Computed values

When Cs2LiFeF6 [P-3m1, no. 164] is calculated with PBE+U, the largest local magnetic moment (spin contribution) is 4.400 Bohr magnetons. We ran PBE on CdHgSe2 [Pmn21] and found that its incompressibility is 43 GPa.